Calculated properties

We ran r2SCAN on CsHgHF₆ (Cm) and found that its electric field gradient Vzz at Hg is -19.2 ×10²¹ V/m² and its asymmetry parameter of the electric field gradient at Hg is 0.12.
We ran r2SCAN on ScAu₂Zn₃ (P6/mmm) and found that its electric field gradient Vzz at Au is -5.00 ×10²¹ V/m² and its asymmetry parameter of the electric field gradient at Au is 0.00.
We ran r2SCAN on HfPt2Zn (Pmmn) and found that its electric field gradient Vzz at Hf is 4.51 ×10²¹ V/m², its modulus of the hafnium nuclear quadrupole coupling e²Qq/h is 368 MHz, its highest ν_NQR(Hf) is 77.8 MHz, its electric field gradient Vzz at Pt is 6.41 ×10²¹ V/m² and its asymmetry parameter of the electric field gradient at Pt is 0.13.
When ZrIrPtIn (I4̄m2) is calculated with r2SCAN, the electric field gradient Vzz at Ir is -14.4 ×10²¹ V/m² and the asymmetry parameter of the electric field gradient at Ir is 0.00.
We ran r2SCAN on Y₂PtGe₂ (C2/m) and found that its electric field gradient Vzz at Pt is 19.0 ×10²¹ V/m² and its asymmetry parameter of the electric field gradient at Pt is 0.52.
We ran r2SCAN on Y₂Rh₄Pt₂B (I4/mmm) and found that its electric field gradient Vzz at Rh is -2.97 ×10²¹ V/m², its asymmetry parameter of the electric field gradient at Rh is 0.35, its electric field gradient Vzz at Pt is -12.2 ×10²¹ V/m² and its asymmetry parameter of the electric field gradient at Pt is 0.00.
We ran r2SCAN on Hf₅Ni₂Ir (I4/mcm) and found that its electric field gradient Vzz at Ir is -2.74 ×10²¹ V/m² and its asymmetry parameter of the electric field gradient at Ir is 0.00.
We ran r2SCAN on NiRuIrPt (P4mm) and found that its electric field gradient Vzz at Ir is 4.00 ×10²¹ V/m², its asymmetry parameter of the electric field gradient at Ir is 0.00, its modulus of the iridium nuclear quadrupole coupling e²Qq/h is 79.0 MHz and its highest ν_NQR(Ir) is 39.5 MHz.
When Ba₂AgSi (R3m) is calculated with r²SCAN+rVV10, the electric field gradient Vzz at Ag is 23.2 ×10²¹ V/m², the asymmetry parameter of the electric field gradient at Ag is 0.02, the electric field gradient Vzz at Si is -0.87 ×10²¹ V/m² and the asymmetry parameter of the electric field gradient at Si is 0.20.
We ran r2SCAN on Ni₂PtSi₄ (R3̄m) and found that its electric field gradient Vzz at Pt is -29.8 ×10²¹ V/m² and its asymmetry parameter of the electric field gradient at Pt is 0.00.
When Ta₄Nb₄Au (I4/mmm) is calculated with r2SCAN, the electric field gradient Vzz at Ta is -2.11 ×10²¹ V/m², the asymmetry parameter of the electric field gradient at Ta is 0.41, the modulus of the tantalum nuclear quadrupole coupling e²Qq/h is 161 MHz and the highest ν_NQR(Ta) is 34.0 MHz.
We ran r2SCAN on La3CuGe3 (Imm2) and found that its electric field gradient Vzz at Cu is 5.57 ×10²¹ V/m², its asymmetry parameter of the electric field gradient at Cu is 0.49, its modulus of the copper nuclear quadrupole coupling e²Qq/h is 29.7 MHz and its highest ν_NQR(Cu) is 15.4 MHz.